DFT results

* hexagonal Mo2PtS8Sn in P-6m2: r2SCAN+D3(BJ) density of states N(E) averaged over approximately E_F ± 0.4 eV 0.238 states/eV per atom
* cubic IrRu3Sc4 in Im-3m: r²SCAN density of states N(E) averaged over approximately E_F ± 0.4 eV 0.682 states/eV per atom, Hill-averaged shear modulus G_H 68.38 GPa, Young's modulus (Voigt–Reuss–Hill average) 179.5 GPa, maximum zone-centre phonon frequency ω_max of the modelled cell 277.9 cm^-1, enthalpy of mixing ΔH_mix from the Pm-3m end members ScIr and ScRu -27.65 meV per atom, ν (Hill average) 0.312
* rhombohedral B5Ga2N6P in R3m: rev-vdW-DF2 density of states N(E) averaged over approximately E_F ± 0.4 eV 0.039 states/eV per atom
* rhombohedral Bi3Ga7P2Sb2 in R3m: LDA density of states N(E) averaged over approximately E_F ± 0.4 eV 0.095 states/eV per atom
* BaTeSeS in Pmm2: r²SCAN density of states N(E) averaged over approximately E_F ± 0.4 eV 0.167 states/eV per atom, maximum zone-centre phonon frequency ω_max of the modelled cell 222.0 cm^-1
* monoclinic Au2Bi2Sn in P21/m: r²SCAN density of states N(E) averaged over approximately E_F ± 0.4 eV 0.395 states/eV per atom
* tetragonal Ni2O6Y3 in I4/mmm: WC density of states N(E) averaged over approximately E_F ± 0.4 eV 0.285 states/eV per atom
* LaHf2Hg3In6 in C2/m: HSE06 density of states N(E) averaged over approximately E_F ± 0.4 eV 0.333 states/eV per atom
* tetragonal Ag4O3 in I41/amd, in the unit cell of Cu4O3: r2SCAN+D3(BJ)-ATM density of states N(E) averaged over approximately E_F ± 0.4 eV 0.387 states/eV per atom
* monoclinic GaSb in C2/m: GGA-PBEsol density of states N(E) averaged over approximately E_F ± 0.4 eV 0.069 states/eV per atom
* tetragonal Al6Co3NiTi2 in I4mm: PBEsol+SOC density of states N(E) averaged over approximately E_F ± 0.4 eV 0.646 states/eV per atom
* orthorhombic CdGa3Mg2Sc6 in Cmmm: WC density of states N(E) averaged over approximately E_F ± 0.4 eV 0.757 states/eV per atom
* tetragonal As2Ge2ScZr in P4mm: r2SCAN-L density of states N(E) averaged over approximately E_F ± 0.4 eV 0.533 states/eV per atom
* orthorhombic Cr2Mo3TiV6 in Immm: HSE06 density of states N(E) averaged over approximately E_F ± 0.4 eV 0.785 states/eV per atom, enthalpy of mixing ΔH_mix from the Fm-3m end members V2MoCr and V2MoTi -8.717 meV per atom
* trigonal Rh9Ta2Zr in P-3m1, uniaxial strain ε = +1% along [11-20]: r2SCAN+SOC density of states N(E) averaged over approximately E_F ± 0.4 eV 0.642 states/eV per atom
* L12 Co3Pt: optB86b-vdW density of states N(E) averaged over approximately E_F ± 0.4 eV 1.211 states/eV per atom, spin polarization near the Fermi level -56.31 %, largest atomic spin magnetic moment 1.707 Bohr magnetons
* monoclinic Al6NbTi4W in C2/m: r2SCAN-L density of states N(E) averaged over approximately E_F ± 0.4 eV 0.668 states/eV per atom
* orthorhombic As2BaCo2 in Fmmm: LDA density of states N(E) averaged over approximately E_F ± 0.4 eV 0.872 states/eV per atom
* tetragonal CrMoVW in P4mm: HSE06 density of states N(E) averaged over approximately E_F ± 0.4 eV 0.442 states/eV per atom, enthalpy of mixing ΔH_mix from the P4mm end members WMo2Cr and WV2Cr -48.04 meV per atom
* orthorhombic Ag3CoLa2Si4 in C222: GGA-PBEsol (remark: not the ground state) density of states N(E) averaged over approximately E_F ± 0.4 eV 0.511 states/eV per atom, spin polarization near the Fermi level -22.50 %, Hill-averaged shear modulus G_H 58.00 GPa, Young's modulus (Voigt–Reuss–Hill average) 148.7 GPa, maximum zone-centre phonon frequency ω_max of the modelled cell 381.4 cm^-1, largest atomic spin magnetic moment 0.678 Bohr magnetons
* orthorhombic AsNb8P7 in Cmm2, (010)-plane biaxial strain: +1.6%, cell clamped out of plane: GGA-PBEsol density of states N(E) averaged over approximately E_F ± 0.4 eV 0.276 states/eV per atom, elastic strain energy 10.78 meV per atom, mean biaxial stress (tension positive) 6.558 GPa
* hexagonal AlC2Ta2Ti in P63/mmc: LDA density of states N(E) averaged over approximately E_F ± 0.4 eV 0.287 states/eV per atom
* monoclinic FeNbTi2V2 in C2/m: AM05 density of states N(E) averaged over approximately E_F ± 0.4 eV 1.027 states/eV per atom
* monoclinic Ag8Au2InSb in C2/m: r2SCAN+D3(BJ) (remark: doubtful) density of states N(E) averaged over approximately E_F ± 0.4 eV 0.236 states/eV per atom